Calculated properties

crystal  symmetry  case  theory  remark  hole effective mass (harmonic mean over directions) [mₑ]
Al₄PAs₂Sb  Pm, monoclinic  -  WC  -  0.277
AlGaO₃  R3̄, rhombohedral  +3% equibiaxial strain in (0001)  DFT (LDA)  doubtful  1.462